1. bare Ir(111) slab, surface Ir atom (bonded to 9 Ir, and to Mo of the adsorbate; 0.1 Å above the adsorbate-free surface's top heavy atom) beside intact adsorbed MoO2Cl2, at a coverage of 0.98/nm²: r²SCAN+rVV10 (remark: partly dissociated, with a bond stretched by over 18%; at best metastable, as a reacted form is lower) shortest Ir–Ir bond length 2.65 Å, d_max(Ir–Ir) 2.86 Å, length of the Ir-Mo bond to the adsorbed species 2.45 Å